DFT results

r²SCAN+rVV10 predicts that monoclinic VAg2As2 (C2/m, #12) has a mass per unit volume of 8.06 g cm⁻³, a decomposition energy (negative if stable) of 227 meV/atom, an E_coh of 3.53 eV per atom and a DOS at EF of 0.36 per eV per atom.